With PBEsol ΔSCF on r2SCAN+rVV10 geometries, we obtain for a surface In atom (bonded to 5 O, and to Cl of the adsorbate; 0.9 Å below the adsorbate-free surface's top heavy atom; one of 2 alike) beside reacted BCl3 (split into BCl2 (on O) and Cl (on In)) on pristine bixbyite-type In₂O₃(111) (at a coverage of 0.56/nm²) (remark: its lab check passed, but had no case like this; its calibration, in a metal, may not carry over; other products may be lower) an In 3d5/2 core-level binding energy (CLBE, from the surface's pre-adsorption vacuum level, aligned to one measured peak) of 449.57 eV. Calculations on the first transition state in the aqueous cleavage of the Si-Sb bond of Si(OH)3-SbH2 (a cluster model of antimony-doped silicon) by HF (3 further explicit waters, etchant at 1 mol/L, associative path; at this point: Si-F forms and 2 H transfers) with ωB97M-V/SMD//B3LYP-D4 yield a bond order (Wiberg) of the Si–Sb linkage to the departing fragment of 0.85, a q_IAO(central Si) of 1.56 e, a partial charge on the leaving antimony from intrinsic atomic orbital analysis of 0.03 e and a Si-F Wiberg bond order (forming bond) of 0.35.